DFT-LDA run on VCdAg2Te4 in I-42m finished: magnetization M = 0.13 μ_B/atom
DFT-LDA run on Co3Ag3O4 in R-3m (remark: not the ground state) finished: magnetization M = 0.67 μ_B/atom